{"compound": "monoclinic HfO2", "system": "W_Hf-Y_Hf, charge 0, spin 1/2, about C1 symmetry, nucleus: Hf with 7 O at 2.04 to 2.23 Å, 3.4 Å from the atom with the most spin", "method": "HSE06", "remark": "hardly checked against measurements for such a metal; the isotropic part lacks core polarization", "¹⁷⁷Hf HFC principal value Aii (lowest in magnitude) [MHz]": 25.5, "hafnium-177 hyperfine interaction tensor eigenvalue with the middle absolute value [MHz]": 26.3, "principal component of A(¹⁷⁷Hf) with the largest absolute value [MHz]": 28.7}